| crystal | system | theory | remark | σ of the initial-state Ga 1s CLS over atoms [eV] | min. Ga 1s ΔE$_{B}$ (initial state, vs. mean) [eV] | maximum initial-state Ga 1s binding-energy shift relative to the mean over these atoms [eV] |
|---|---|---|---|---|---|---|
| amorphous In-Ga oxide (In:Ga = 3:1) | 18 Ga atoms, defect-free, quenched sample 5 | DFT-r2SCAN | not checked against measurements; a learned potential made the glass | 0.25 | -0.59 | 0.28 |